{"formula": "Ruddlesden–Popper Ti2Sr3O7", "xc": "r2SCAN", "ρ_calc [g cm⁻³]": 5.05, "decomposition energy ΔEd (compound minus competing phases) [meV atom⁻¹]": -2, "atomisation energy per atom [eV per atom]": 6.27}
{"formula": "Mg14ZnO15", "sg": "I4/m", "xc": "r2SCAN+rVV10", "ρ_calc [g cm⁻³]": 3.86, "decomposition energy ΔEd (compound minus competing phases) [meV atom⁻¹]": 4, "atomisation energy per atom [eV per atom]": 5.26}
{"formula": "Re3Rb2Se6", "sg": "C2/c", "xc": "r2SCAN", "ρ_calc [g cm⁻³]": 7.02, "decomposition energy ΔEd (compound minus competing phases) [meV atom⁻¹]": -89, "atomisation energy per atom [eV per atom]": 4.37}
{"formula": "Yb2SbH", "sg": "P4/nmm", "xc": "r2SCAN+rVV10", "ρ_calc [g cm⁻³]": 9.20, "atomisation energy per atom [eV per atom]": 3.47, "density of states at the Fermi level [per eV per atom]": 0.602}
{"formula": "Tl2O", "sg": "R-3m", "xc": "rev-vdW-DF2", "ρ_calc [g cm⁻³]": 9.94, "decomposition energy ΔEd (compound minus competing phases) [meV atom⁻¹]": -85, "lab value": "density = 10.36 g/cm³ (rhombohedral)"}
{"formula": "CaSiN2", "sg": "P2_12_12_1", "xc": "r2SCAN", "ρ_calc [g cm⁻³]": 3.35, "decomposition energy ΔEd (compound minus competing phases) [meV atom⁻¹]": -52, "atomisation energy per atom [eV per atom]": 5.51}
{"formula": "CuLa2Si2", "sg": "Cmcm", "xc": "PBEsol", "ρ_calc [g cm⁻³]": 5.94, "density of states at the Fermi level [per eV per atom]": 0.83}
{"formula": "NdAsO4", "sg": "I4_1/amd", "xc": "PBEsol", "ρ_calc [g cm⁻³]": 5.52}
{"formula": "Ca2NBr", "sg": "R-3m", "xc": "r2SCAN", "ρ_calc [g cm⁻³]": 3.54, "decomposition energy ΔEd (compound minus competing phases) [meV atom⁻¹]": -125}
{"formula": "V2ThGe2C", "sg": "P4/mmm", "xc": "PBE", "ρ_calc [g cm⁻³]": 8.61, "decomposition energy ΔEd (compound minus competing phases) [meV atom⁻¹]": 15, "atomisation energy per atom [eV per atom]": 5.97, "density of states at the Fermi level [per eV per atom]": 0.67}
{"formula": "SnPbAu", "sg": "P6_3mc", "xc": "r2SCAN+rVV10", "ρ_calc [g cm⁻³]": 9.69, "decomposition energy ΔEd (compound minus competing phases) [meV atom⁻¹]": 122, "atomisation energy per atom [eV per atom]": 3.43, "density of states at the Fermi level [per eV per atom]": 0.39}
{"formula": "Sn2CdNp", "sg": "P4/mmm", "xc": "r2SCAN", "ρ_calc [g cm⁻³]": 9.72, "atomisation energy per atom [eV per atom]": 3.33, "density of states at the Fermi level [per eV per atom]": 0.511}
{"formula": "Al2MgAs2", "sg": "R-3m", "xc": "r2SCAN", "ρ_calc [g cm⁻³]": 3.54, "atomisation energy per atom [eV per atom]": 3.40}
{"formula": "Ga2Nb", "sg": "Cmcm", "xc": "r2SCAN", "ρ_calc [g cm⁻³]": 7.94, "decomposition energy ΔEd (compound minus competing phases) [meV atom⁻¹]": 32, "atomisation energy per atom [eV per atom]": 4.38, "density of states at the Fermi level [per eV per atom]": 0.35}
{"formula": "GaLiCO4", "sg": "Pnma", "xc": "PBEsol", "ρ_calc [g cm⁻³]": 4.35}
{"formula": "Ge2As2S", "sg": "Cc", "xc": "r2SCAN+rVV10", "ρ_calc [g cm⁻³]": 4.65, "decomposition energy ΔEd (compound minus competing phases) [meV atom⁻¹]": 54, "atomisation energy per atom [eV per atom]": 3.58}